Calculated properties

| Formula | Symmetry | System | Theory | Remark | Result |
|---|---|---|---|---|---|
| rhombohedral ErTaC2 | R-3m | - | SevenNet-0 (machine-learned potential) | - | volume 13.1 Å³/atom |
| hexagonal La2Hg | P63/mmc | - | PET-OMAD-S (machine-learned potential) | doubtful: it relaxed to a cell whose proportions differ from the given one's by over 8% | shear modulus (Hill average) 4.78 GPa; Young's modulus (Hill average) 13.86 GPa; elastic constant C11 60.92 GPa; elastic constant C12 53.23 GPa; elastic constant C13 26.96 GPa; elastic constant C33 71.14 GPa |
| orthorhombic La3Sc | Imm2 | uniaxial strain ε = +1.2% along [010] | GGA-PBEsol | doubtful: the average over energy may be far from the value at the Fermi level itself, and can even change the other way | density of states within about 0.2 eV of the Fermi level 1.705 states/eV per atom |
| CaPd2As2 | I4/mmm | +1% biaxial strain in the (001) plane | SevenNet-l3i5 (machine-learned potential) | - | volume 19.6 Å³/atom |